Zr2SSe2Te (space group Cm), uniaxially strained by -1.5% along [010]; GAM; calculated band-gap energy 0.0 eV